Simulation summary

r²SCAN run on tetragonal BeCdSi2As4 [I-4] finished: magnetic moment per atom = 0.00 μB/atom